Computed values

Within PBEsol, substitutional Cr on the Ga site (Cr_Ga) in alpha-gallium(III) oxide (R-3c) (substitution level 1/16) is found to have a total spin moment m_s of the cell of 3 μB and a maximum atom-resolved spin moment of 2.496 μB.

A film, in (100) orientation, of ZrCo2P2 (thickness: approx. 7 Å, indexing: ordered cell, substitution: Mn for outermost Co) was studied in PBEsol, where its average nearest-neighbor distance equals 2.285 Å, its vertical height h between the lowest and highest atoms equals 5.741 Å and its separation between a replacement atom and the closest atom in the rest of the thin film equals 2.196 Å.

Substitutional Cs on the Rb site (Cs_Rb) (site 3 of 3) in Rb3KZn2Sn2 (Pm) (substitution level 1/12) was studied in r2SCAN, where its substitution energy equals -0.03 eV.

Within LDA, the (100) surface of NbRhNi (Amm2) (t_film = 9.6 Å) is found to have a theoretical bandgap of 0.00 eV.

Within HISS, the (10-10) surface of TaAl (P6_3/mmc) (t_film = 12.6 Å) is found to have a N(E) within ~0.2 eV of E_F of 0.335 states/eV per atom.

A neutral vacancy on the Ba sublattice (V_Ba) in langasite Ba3Fe3Si2TaO14 (46 atoms per supercell, pure elements as reference) was studied in HSE06 (remark: not the ground state; doubtful: it includes the strain energy of another functional's geometry), where its formation energy equals 10.48 eV.

AtCl3 (Cmc2_1) was studied in HSE06+D3(BJ) (remark: doubtful: it relaxed to a cell whose proportions differ from the given one's by over 8%), where its theoretical bandgap equals 2.32 eV.

Within LDA, the (11-20) surface of LaPdAuAg (R3m) (t_film = 11.5 Å) (remark: doubtful: it includes the strain energy of another functional's geometry) is found to have a surface energy of 1.23 J m⁻².